First-principles data

Compound  Case  Functional  Remark  Tr(ε_static)/3  Static dielectric constant along the stacking direction  Static dielectric tensor component ε_aa  Static dielectric constant along b  ε_c(0)
(110)-oriented TiO2/SiO2 superlattice in the rutile structure  2 and 1 cation planes in turn, stress-free, space group Cmmm, the ideal rutile cell's axes a ≤ b, single domain at 0 K and fixed strain  LDA  the same calculation in r2SCAN+rVV10 missed its lab check; functionals give different space groups; undoped rutile TiO2 comes out much too soft  99.3  33.2  46.5  46.5  205